Computed values

Q: What does rev-vdW-DF2 give for crystalline Yb(C5H5)3 (crystallizing as discrete molecules in P212121, with Z = 4 for the primitive cell)?
A: The mean r(Yb–C) is 2.641 Å, the closest intermolecular C···H contact is 2.65 Å, the shortest intermolecular hydrogen–hydrogen contact distance is 2.20 Å, the shortest intermolecular carbon–carbon contact distance is 3.37 Å and the closest intermolecular Yb···C contact is 3.95 Å.